First-principles data

crystal; space group; method; remark; magnetic moment per atom [μB per atom]
BaMn2Si2; I4/mmm; r2SCAN+rVV10; -; 0.00
ordered Au3Se0.5S1.5; P2; r2SCAN+D4; -; 0.00
V3B4As2; P-3m1; PBE; -; 0.00
Na2CoMnO4; P2/m; r2SCAN; -; 0.00
La2MoO6; I-42m; r2SCAN+D4; -; 0.00
CeCrO2N; Pnma; r2SCAN; -; 0.00
CePdSn; Pnma; r2SCAN; -; 0.00
SrSO4; P21/m; PBE; -; 0.00
Zr2Ge; I4/mmm; r2SCAN; -; 0.00
Ni5Fe4S8; F-43m; r2SCAN; -; 0.05
TbNiSi; Pnma; PBE; 4f moments left out; 0.00
PbPdO2; Imma; r2SCAN; -; 0.00
Ba2SrNb2O8; P21/c; r2SCAN; -; 0.00
MnTiF7; C2/c; r2SCAN+U; the magnetic order is undecided; 0.00
RbP3O8; P1; r2SCAN; -; 0.00
NaZnP; P4/nmm; HSE06; -; 0.00